Calculated properties

Q: What does r2SCAN+rVV10 give for PtTe5 (P2/m)?
A: The ⟨q_Bader⟩(Pt) is -0.44 e and the ⟨q_Bader⟩(Te) is 0.09 e.

Task: estimate the r2SCAN+U result for GaTiF5 (C2/c).
Answer: energy above the convex hull 169 meV per atom and calculated density 3.25 g cm⁻³

Q: What does r2SCAN give for LuNi4Sn (F-43m)?
A: The reflectance at 450 nm is 52 %, the reflectance at 550 nm is 52 %, the reflectance at 633 nm is 49 % and the reflectance at 650 nm is 48 %.

Task: estimate the r2SCAN+rVV10 result for Y4GaTeSe2 (P2/m).
Answer: Y 4d partial density of states at the Fermi level per eV per Y atom 0.62, Ga 4s partial density of states at the Fermi level per eV per Ga atom 0.004, Ga 4p partial density of states at the Fermi level per eV per Ga atom 0.49, Te 5s partial density of states at the Fermi level per eV per Te atom 0.003, Te 5p partial density of states at the Fermi level per eV per Te atom 0.075 and Se 4p partial density of states at the Fermi level per eV per Se atom 0.068